Calculated properties

| compound | symmetry | theory | result |
|---|---|---|---|
| Cu2CdSiSe4 | I-42m, #121 | r2SCAN with spin-orbit coupling | coefficient of the k-linear term in the conduction-band-edge spin splitting calculated with r2SCAN 0.10 eV Å; Rashba contribution to the spin texture at the conduction band edge (r2SCAN) 0.00 %; r²SCAN single-axis weight of the spin polarisation at the bottom of the conduction band 50 %; overall single-axis fraction of the CBM spin texture (r2SCAN) 50 %; valley splitting at the valence band maximum (r2SCAN) 0.000 meV |
| MgBeTe2 | I-42d | r2SCAN with spin-orbit coupling | coefficient of the k-linear term in the conduction-band-edge spin splitting calculated with r2SCAN 0.00 eV Å; Rashba contribution to the spin texture at the conduction band edge (r2SCAN) 0.00 %; valley splitting at the valence band maximum (r2SCAN) 0.000 meV |